compound & space group & case & functional & remark & result \\
\hline
AsNbO$_{4}$ & Pc, monoclinic & neutral vacant O site (site 2 of 4), 24-atom cell, from the pure elements & HSE06 & - & formation energy 4.54 eV \\
Y$_{4}$Ir$_{7}$Ge$_{6}$ & Im$\bar{3}$m, cubic & - & HSE06 & - & density of states within about 0.4 eV of the Fermi level 0.288 states/eV per atom \\
kesterite-type Cu$_{2}$ZnGeTe$_{4}$ & - & Zr incorporated on the Zn sublattice, 1 in 4 & r2SCAN & - & lattice constant a 6.065 Å; lattice constant c 12.14 Å; mean distance from the doped site to its 4 nearest neighbours 2.774 Å; change in volume per atom 2.621 % \\
Fe3B4 & Immm & (010) surface, 7.4 Å film & PBEsol & - & mean distance to the nearest neighbour 1.870 Å; distance between the film's outermost nuclei 6.002 Å; shortest distance between two atoms 1.659 Å \\
SrBiAs(001) surface & Cmcm, orthorhombic & 4.3 Å film & HSE12 & doubtful: it includes the strain energy of another functional's geometry & surface energy 0.46 J/m² \\
Mn$_{6}$CoPt & P4/mmm, tetragonal & neutral vacant Mn site (next to 2 Co, 8 Mn and 2 Pt), 32-atom cell, from the pure elements & PBEsol & doubtful: the cells may be in different spin or electronic states, so their differences needn't come from the stated change & formation energy 3.03 eV \\
CaGe$_{2}$P$_{2}$ & R$\bar{3}$m, rhombohedral & neutral Ar in an interstitial position, 35-atom cell, from the pure elements & HSE06 & doubtful: it includes the strain energy of another functional's geometry & formation energy 5.94 eV \\
ZnTa2O6 & Imm2 & S substituting for O (site 2 of 3), 1 in 24 & r2SCAN & - & lattice constant a 5.617 Å; lattice constant b 7.599 Å; lattice constant c 5.133 Å; mean distance from the doped site to its 2 nearest neighbours 2.366 Å; change in volume per atom 1.029 % \\
CsMnBr3 & P63/mmc & (10-10) surface, 6.5 Å film & r2SCAN & not the ground state & largest spin moment on one atom 4.593 μB \\
Cu$_{3}$Sn(0001) surface & P6$_{3}$/mmc, hexagonal & 4.2 Å film & PBEsol & - & surface energy 1.12 J/m² \\
BaMgAgGe$_{2}$(100) surface & I$\bar{4}$m2, tetragonal & 6.8 Å film & PBEsol & - & surface energy 0.96 J/m² \\
Pd$_{3}$In & Pmmn, orthorhombic & - & WC & - & density of states within about 0.4 eV of the Fermi level 0.507 states/eV per atom \\
barium cuprate(10$\bar{1}$0) surface & P3$_{1}$21, trigonal & 11.4 Å film & HSE06 & doubtful: it includes the strain energy of another functional's geometry & surface energy 0.49 J/m² \\
NbNi$_{2}$ & - & (001) surface slab, about 11 Å thick (on the ordered crystal's own axes), with W for the outermost Nb & PBEsol & - & work function 5.06 eV \\
Ti3Cu2Al & P4/mmm & neutral Al vacancy, 24-atom cell, from the pure elements & LDA & doubtful: it includes the strain energy of another functional's geometry & formation energy 3.52 eV \\
Au$_{8}$ZnAl$_{2}$(001) surface & P$\bar{1}$, triclinic & 6.6 Å film & SOGGA & doubtful: it includes the strain energy of another functional's geometry & surface energy 1.15 J/m² \\